DFT results

CdHg5Te6 (No. 5), biaxial ε_∥ = +3%, (001) plane
functional: GLLB-SC
mean electron effective mass: 0.34 m_e

Sr3HfZr2O9 (No. 123), uniaxial [001] strain of -1%
functional: revTPSS
mean electron effective mass: 0.50 m_e

Sc4GaN5 (R-3m), on the lattice of Sc4InN5
functional: LDA
mean electron effective mass: 0.32 m_e

Li2SbNbO6 (P4/m)
functional: PBE
mean electron effective mass: 0.33 m_e

YSc2Ga3N6 (No. 5)
functional: LDA
mean electron effective mass: 0.46 m_e

HfSnTe2Se2 (C2), -0.75% uniaxial strain along [100]
functional: GLLB-SC
mean electron effective mass: 0.52 m_e

CsAu3AsCl (No. 156)
functional: PBEsol
mean electron effective mass: 0.18 m_e

orthorhombic MgSiO3 perovskite, uniaxial [100] strain of +0.75%
functional: LDA
mean electron effective mass: 0.44 m_e

monoclinic HfO2, biaxial ε_∥ = +1.2%, (001) plane
functional: PBEsol
mean electron effective mass: 1.31 m_e

cubic CsPbBr3 (Pm-3m), +1.6% uniaxial strain along [111], other dimensions held
functional: r²SCAN
mean electron effective mass: 0.23 m_e

Mg2GeO2Se2 (No. 8)
functional: PBEsol
mean electron effective mass: 0.27 m_e

Cs2PbSnBr6 (Fm-3m), +1.6% uniaxial strain along [001], other dimensions held
functional: r²SCAN
mean electron effective mass: 0.20 m_e